Compound	Symmetry	Case	Theory	Remark	Result
the gas-phase dissociation ScH(NHMe)2 → ScH(NHMe) + NHMe	-	-	r²SCAN-D4//ωB97X-D3(BJ)	not checked against measurements	bond dissociation energy (BDE) at 0 K 3.92 eV
vapor-phase conversion of BCl3 and Al(CH3)3 into BCl2CH3 and Al(CH3)2Cl by exchange of ligands	-	-	ωB97M-V//ωB97X-D3(BJ)	-	Eckart tunnelling factor κ at 100 °C for the highest TS 1; Eckart tunnelling factor κ at 200 °C for the highest TS 1; Eckart tunnelling factor κ at 300 °C for the highest TS 1; Eckart tunnelling factor κ at 400 °C for the highest TS 1
the reaction Mo(cyclo[C(CHCH3)CHCHCHCHCH])(PhEt)* → Mo(PhEt)* + cyclo[C(CHCH3)CHCHCHCHCH]* on Mo(111)	-	PhEt: ethylbenzene	optB88-vdW//rev-vdW-DF2	the same calculation in rev-vdW-DF2 missed its lab check; the barrier may be too low, as DFT didn't follow the whole path	reaction barrier measured from the adsorbed reactant 0.43 eV
clean Si(100)-p(2×2) with buckled dimers	-	Mo atom (in C5MoO5; bonded to 5 C, and to Si of the surface) of reacted Mo(CO)6 (split into C5MoO5 (on Si) and CO (on Si)), θ = 0.85 nm⁻²	r²SCAN ΔSCF on r²SCAN+rVV10 geometries	its lab check passed, but had no case like this; its calibration, in a metal, may not carry over; other products may be lower; less sure for a transition metal in a compound	Mo 3d5/2 core-level binding energy (CLBE, from the surface's pre-adsorption vacuum level, aligned to one measured peak) 233.37 eV
Si substituting for Al at the (112)[1-10] symmetric tilt grain boundary in θ-CuAl2	-	solute coverage 1.21 atoms/nm²	DFT (PBEsol)	not checked against measurements; may include another fault beside the boundary; a lower structure may exist	most-stable-site segregation energy, bulk CuAl2 same-site reference, negative when bound -0.03 eV
gas-phase reaction BCl2Br → BClBr + Cl	-	-	PBE0-D3(BJ)	not checked against measurements	bond dissociation enthalpy at 298 K 486.0 kJ/mol; reaction entropy ΔSr (298 K, 1 bar) 142 J/(mol K)
a-InGaZnO (In:Ga:Zn = 1:1:4)	-	H on metal at an O vacancy holding two H (charge 0)	r2SCAN meta-GGA	such values missed their lab check, which had only other elements; a learned potential made the glass; some sites include a lasting rearrangement of the glass	mean abs(C_Q) for ²H over 8 sites 0.060 MHz; lower end of the range of ²H C_Q magnitudes at 8 sites 0.044 MHz; max abs(C_Q) for ²H over 8 sites 0.090 MHz; 1σ spread in the magnitude of C_Q(²H) across 8 sites 0.015 MHz
SiH3SiH2* → SiH3* + SiH2* on Si-terminated NbSi2(10-12)	-	-	RPBE//rev-vdW-DF2	the surface itself rearranges; the barrier may be far too high, as the path may not begin at the reactant's lowest pose	reaction barrier measured from the adsorbed reactant 0.87 eV
amorphous InGaZnO4 of low density (5.24 g/cm³)	-	O atom (of a hydroxyl; neighbours Ga at 1.88 Å (which has 4 O), Zn at 2.17 Å (4 O); H at 0.972 Å; 0.97 Å from the defect) at interstitial H (charge +1; as a hydroxyl; nearest metals Ga at 2.4 Å, Zn at 2.7 Å, Zn at 2.9 Å, Zn at 2.9 Å and Ga at 3.1 Å)	r2SCAN meta-GGA	not checked against measurements; a learned potential made the glass; without the cell's charged background, about 0.2 eV higher per unit of positive charge; with the core hole its sign may differ	initial-state O 1s binding energy relative to the average for oxygen in the defect-free film 0.97 eV; change in the atom's initial-state O 1s binding energy on introducing the defect 1.14 eV
second intermediate in the aqueous oxidation of the Si-Si bond of Si(OH)3-SiH3 (a cluster model of silicon) by H2O2	-	2 further explicit waters, etchant at 1 mol/L, multistep oxidation; at this point: adduct	B3LYP-D4/C-PCM	-	length of the Si–Si bond to the leaving group 2.354 Å
clean (111) surface of Cu2O	-	reaction Cu* + CH3OH(g) → Cu(OCH3)* + H* (on O) at a top Cu atom (originally bonded to 1 O), surface unit cell of 1.24 nm²	r²SCAN+rVV10	not checked against measurements; its electronic state is in doubt	ΔE_rxn for the ligand-uptake step -0.73 eV
HfZrO4	Cmmm	Au_{Hf}	r2SCAN meta-GGA	-	shortest Au–O bond length, q = -3 2.06 Å; off-center displacement of Au (charge state -3) 1.05 Å